When a Rh$_\text{In}$ center in c-indium sesquioxide (indium site having 6 oxygen neighbours, mean distance 2.18 Å, excess of spin-up over spin-down worth 1 μB at charge +1 and 0 μB at charge 0) is calculated with HISS (remark: this method missed its lab check), the ε(+1/0) − E$_v$ is 1.67 eV and the donor ionization energy (+1/0) is 1.88 eV. We ran r²SCAN on the Si$_\text{Hf}$–Ti$_\text{Hf}$ complex in ferroelectric orthorhombic hafnium dioxide (charge-state-specific ground-state geometry) (remark: the spin is unsure; its two charges lie on unlike sites or axes; not checked against measurements) and found that its ε(−1/−2) − E$_v$ is 4.27 eV, its ∂(ε(-1/-2) − E$_{VBM}$)/∂P is 50 meV/GPa and its pressure derivative of the (-1/-2) level depth below the conduction-band minimum is -39 meV/GPa. We ran r2SCAN with HSE06 band edges on Si on O's site in rutile SnO2 (P42/mnm) (remark: an unsure finite-size correction; a charge may not be stable; the host's gap may be too narrow; the carriers probably lie mostly on the host's atoms) and found that its ε(+6/+5) − E$_v$ is 1.17 eV, its E$_c$ − ε(+6/+5) is 1.68 eV, its ε(+5/+4) − E$_v$ is 1.22 eV and its E$_c$ − ε(+5/+4) is 1.63 eV. When the C$_\text{O}$–Zn$_\text{Ga}$ complex in beta-gallia (C2/m) (charge-state-specific ground-state geometry) is calculated with HSE06 (remark: not checked against measurements), the ε(+3/0) − E$_v$ is 2.93 eV, the ∂(ε(+3/0) − E$_{VBM}$)/∂P is -1 meV/GPa and the pressure derivative of the (+3/0) level depth below the conduction-band minimum is 47 meV/GPa. We ran r²SCAN on an extra Mo atom in amorphous Hf2Si2O5N2 (mean over cells' lowest sites) (remark: not checked against measurements; a learned potential made the glass) and found that its ε(+5/+4) − E$_v$ is 0.16 eV, its ε(+4/+3) − E$_v$ is 0.56 eV, its ε(+3/+2) − E$_v$ is 1.50 eV and its ε(+2/0) − E$_v$ is 2.24 eV. We ran DD-r2SCAN on the H$_\text{i}$–O$_\text{i}$ complex in 4H-silicon carbide (P6$_3$mc) (net magnetization 1 μB (q = 0), 0 μB (q = -1), metastable geometry for q = 0) (remark: one charge is never the lowest (negative U)) and found that its acceptor ionization energy (0/−1) is 0.82 eV and its E$_c$ − ε(0/−1) is 2.68 eV. We ran HSE06 on the F$_\text{O}$–La$_\text{Hf}$ complex in zircon-type hafnium orthosilicate (charge-state-specific ground-state geometry) (remark: not checked against measurements) and found that its ε(+1/0) − E$_v$ is 0.29 eV, its ∂(ε(+1/0) − E$_{VBM}$)/∂P is -6 meV/GPa and its pressure derivative of the (+1/0) level depth below the conduction-band minimum is 31 meV/GPa. When a Mg$_\text{Ga}$ center in wurtzite gallium(III) nitride is calculated with DD-RSH-CAM (remark: a charge may not be stable; this method missed its lab check), the ε(+1/0) − E$_v$ is 0.09 eV and the donor ionization energy (+1/0) is 3.54 eV. Experimentally, GaN (P63mc) has a defect level below the conduction band of 0.6 eV (for Mg, donor).